Calculated properties

Q: What does ωB97M-V//ωB97X-D3(BJ) give for the gas-phase ion-pair formation e⁻ + TiCl3(OH) → TiCl3⁺ + OH⁻ + e⁻ (remark: not checked against measurements)?
A: The E$_{th}$ (thermochemical, 0 K) is 11.66 eV.

Task: estimate the CCSD(T)//ωB97X-D3(BJ) result for the gas-phase dissociative ionization e⁻ + SiH3(CH2tBu) → SiH3 + CH2tBu⁺ (rearranged) + 2 e⁻ (remark: not checked against measurements).
Answer: E$_{th}$ (thermochemical, 0 K) 10.22 eV

Q: What does r2SCAN-D4//ωB97X-D3(BJ) give for dissociative electron capture by gaseous YCl$_2$I to give YCl$_2$ + I⁻ (remark: not checked against measurements)?
A: The E$_{th}$ (thermochemical, 0 K) is 0.87 eV.

Task: estimate the r2SCAN-D4//ωB97X-D3(BJ) result for the gas-phase dissociative ionization e⁻ + (CH2SiCl2)2 → C2H3Cl4Si2 (SMILES Cl[Si]1(Cl)[CH][Si](Cl)(Cl)C1) + H⁺ + 2 e⁻ (parent molecule: 1,1,3,3-tetrachloro-1,3-disilacyclobutane) (remark: not checked against measurements).
Answer: E$_{th}$ (thermochemical, 0 K) 17.65 eV

Task: estimate the CCSD(T)//ωB97X-D3(BJ) result for the gas-phase dissociative electron attachment e⁻ + InF2I → InF2 + I⁻ (remark: not checked against measurements).
Answer: E$_{th}$ (thermochemical, 0 K) -0.35 eV

Q: What does r2SCAN-D4//ωB97X-D3(BJ) give for the gas-phase dissociative electron attachment e⁻ + Si(iPr)4 → Si(iPr)3 + iPr⁻ (remark: not checked against measurements)?
A: The E$_{th}$ (thermochemical, 0 K) is 3.49 eV.

Task: estimate the CCSD(T)//ωB97X-D3(BJ) result for the gas-phase ion-pair formation e⁻ + ScMe3 → ScMe2⁺ + CH3⁻ + e⁻ (remark: not checked against measurements).
Answer: E$_{th}$ (thermochemical, 0 K) 9.05 eV

Task: estimate the ωB97M-V//ωB97X-D3(BJ) result for Si⁻ production from gas-phase SiCl by electron attachment with Cl atom loss (remark: not checked against measurements).
Answer: E$_{th}$ (thermochemical, 0 K) 3.19 eV

Task: estimate the r2SCAN-D4//ωB97X-D3(BJ) result for the gas-phase ion-pair formation e⁻ + In(CH2Ph)Cl2 → InCl2⁻ + CH2Ph⁺ + e⁻ (remark: not checked against measurements).
Answer: E$_{th}$ (thermochemical, 0 K) 6.02 eV

Q: What does CCSD(T)//ωB97X-D3(BJ) give for the SSCl + Cl⁺ + 2e⁻ channel in the electron ionization of gas-phase S$_2$Cl$_2$ (parent molecule: disulfur dichloride) (remark: not checked against measurements)?
A: The E$_{th}$ (thermochemical, 0 K) is 14.99 eV.

Task: estimate the r2SCAN-D4//ωB97X-D3(BJ) result for the GeH(GeH$_3$) + H⁺ + 2e⁻ channel in the electron ionization of gas-phase GeH$_2$(GeH$_3$) (remark: not checked against measurements).
Answer: E$_{th}$ (thermochemical, 0 K) 16.25 eV

Q: What does PBE0-D3(BJ)//ωB97X-D3(BJ) give for the gas-phase dissociative electron attachment e⁻ + IrCp(CO)(OH2) → Ir(CO)(OH2)⁻ + Cp (remark: not checked against measurements)?
A: The E$_{th}$ (thermochemical, 0 K) is 1.94 eV.

Q: What does PBE0-D3(BJ)//ωB97X-D3(BJ) give for the gas-phase ion-pair formation e⁻ + Ni(vtms)(CO)2 → Ni(vtms)(CO)⁻ + CO⁺ + e⁻ (vtms: vinyltrimethylsilane) (remark: not checked against measurements; the double hybrid and the other functionals disagree)?
A: The E$_{th}$ (thermochemical, 0 K) is 14.88 eV.

Task: estimate the r2SCAN-D4//ωB97X-D3(BJ) result for Br⁻ formation from gaseous InHBr$_2$ by electron-induced ion-pair dissociation, leaving InHBr⁺ (remark: not checked against measurements).
Answer: E$_{th}$ (thermochemical, 0 K) 7.42 eV

Q: What does CCSD(T)//ωB97X-D3(BJ) give for the gas-phase dissociative electron attachment e⁻ + InH2(NHtBu) → InH(NHtBu) + H⁻ (remark: not checked against measurements)?
A: The E$_{th}$ (thermochemical, 0 K) is 2.34 eV.

Task: estimate the r2SCAN-D4//ωB97X-D3(BJ) result for the SnF$_2$⁻ + Br dissociation channel of electron attachment to an isolated SnF$_2$Br molecule (remark: not checked against measurements).
Answer: E$_{th}$ (thermochemical, 0 K) 0.16 eV

Q: What does CCSD(T)//ωB97X-D3(BJ) give for dissociative electron attachment to gas-phase SiFClI2 yielding Cl⁻ and SiFI2 (remark: not checked against measurements)?
A: The E$_{th}$ (thermochemical, 0 K) is 1.01 eV.

Task: estimate the r2SCAN-D4//ωB97X-D3(BJ) result for the gas-phase electron-impact dissociative ionization e + TaF$_2$(NH$_2$) → TaF(NH$_2$)⁺ + F + 2e (remark: not checked against measurements; a ground state's spin is unsure).
Answer: E$_{th}$ (thermochemical, 0 K) 13.63 eV

Q: What does ωB97M-V//ωB97X-D3(BJ) give for the gas-phase dissociative electron attachment e⁻ + Ru(PhEt)(cod) → Ru(cod)⁻ + PhEt (PhEt: ethylbenzene, cod: 1,5-cyclooctadiene) (remark: not checked against measurements)?
A: The E$_{th}$ (thermochemical, 0 K) is 2.62 eV.

Q: What does B2GP-PLYP-D3(BJ)//ωB97X-D3(BJ) give for the gas-phase dissociative ionization e⁻ + Si(NMe2)3(OMe) → Si(NMe2)3⁺ + OCH3 + 2 e⁻ (remark: not checked against measurements)?
A: The E$_{th}$ (thermochemical, 0 K) is 9.98 eV.

Q: What does ωB97M-V//ωB97X-D3(BJ) give for e + IrS → Ir+ + S- + e (ion-pair production, gas phase) (remark: not checked against measurements; includes a large, rough spin-orbit shift; a ground state's spin is unsure)?
A: The E$_{th}$ (thermochemical, 0 K) is 10.79 eV.

Task: estimate the CCSD(T)//ωB97X-D3(BJ) result for the gas-phase dissociative electron attachment e⁻ + InH(NEtMe) → InH + NEtMe⁻ (remark: not checked against measurements).
Answer: E$_{th}$ (thermochemical, 0 K) 0.48 eV

Q: What does B2GP-PLYP-D3(BJ)//ωB97X-D3(BJ) give for the gas-phase dissociative electron attachment e⁻ + Ru(CO)4(OH2) → Ru(CO)3(OH2)⁻ (as loosely held pieces) + CO (remark: not checked against measurements)?
A: The E$_{th}$ (thermochemical, 0 K) is -0.27 eV.

Task: estimate the ωB97M-V//ωB97X-D3(BJ) result for CH$_2$SH⁻ formation by electron impact on gas-phase HSCH$_2$CH$_2$SH (ion-pair channel, with CH$_2$SH⁺ as co-product) (parent molecule: 1,2-ethanedithiol) (remark: not checked against measurements).
Answer: E$_{th}$ (thermochemical, 0 K) 10.24 eV

Q: What does PBE0-D3(BJ)//ωB97X-D3(BJ) give for the gas-phase dissociative electron attachment e⁻ + Ni(CO)(N2) → Ni(N2)⁻ (as loosely held pieces) + CO (remark: not checked against measurements; the double hybrid and the other functionals disagree)?
A: The E$_{th}$ (thermochemical, 0 K) is 1.57 eV.

Task: estimate the B2GP-PLYP-D3(BJ)//ωB97X-D3(BJ) result for the gas-phase ion-pair dissociation e⁻ + WClBr2 → WBr2⁺ + Cl⁻ + e⁻ (remark: not checked against measurements).
Answer: E$_{th}$ (thermochemical, 0 K) 8.74 eV

Q: What does PBE0-D3(BJ)//ωB97X-D3(BJ) give for the gas-phase dissociative electron attachment e⁻ + ZnH(iPr) → ZnH + iPr⁻ (remark: not checked against measurements)?
A: The E$_{th}$ (thermochemical, 0 K) is 2.89 eV.

Task: estimate the B2GP-PLYP-D3(BJ)//ωB97X-D3(BJ) result for the gas-phase dissociative electron attachment e⁻ + HfF(NMe2)3 → HfF(NMe2)2⁻ + NMe2 (remark: not checked against measurements).
Answer: E$_{th}$ (thermochemical, 0 K) 3.77 eV

Q: What does r2SCAN-D4//ωB97X-D3(BJ) give for the GaH$_2$(PH$_3$) + H⁺ + 2e⁻ channel in the electron ionization of gas-phase GaH$_3$(PH$_3$) (remark: not checked against measurements)?
A: The E$_{th}$ (thermochemical, 0 K) is 16.89 eV.

Q: What does ωB97M-V//ωB97X-D3(BJ) give for the gas-phase dissociative electron attachment e⁻ + NiHCl → NiCl⁻ + H (remark: not checked against measurements; a ground state's spin is unsure)?
A: The E$_{th}$ (thermochemical, 0 K) is 1.00 eV.

Task: estimate the B2GP-PLYP-D3(BJ)//ωB97X-D3(BJ) result for e + Ga(OH)$_2$ → OH + Ga(OH)+ + 2e (dissociative ionization, gas phase) (remark: not checked against measurements).
Answer: E$_{th}$ (thermochemical, 0 K) 11.73 eV

Q: What does B2GP-PLYP-D3(BJ)//ωB97X-D3(BJ) give for the gas-phase dissociative electron attachment e⁻ + TiF2(NMe2)2 → TiF(NMe2)2 + F⁻ (remark: not checked against measurements)?
A: The E$_{th}$ (thermochemical, 0 K) is 2.86 eV.